| crystal | system | functional | remark | areal density of contacts from the film's Hf to the electrode's Si [per nm²] | shortest length of contacts from the film's Hf to the electrode's Si [Å] | mean length of contacts from the film's Hf to the electrode's Si [Å] |
|---|---|---|---|---|---|---|
| a shorted capacitor of polar (Pca21) Hf0.5Zr0.5O2 (001) between Si-ended CoSi2(001) electrodes | 8 cation planes thick, ordered alloy, fluorite-type CoSi2 strained to fit the film, abrupt single-domain model, polarization counted from cubic fluorite, with 1/2 O removed and 1/2 N added for each outermost cation at its top interface, polarized away from the top interface, at the interface that the polarization points toward | r2SCAN+rVV10 | not checked against measurements; the electrode is strained by up to 5.1% | 15.1 | 2.82 | 2.96 |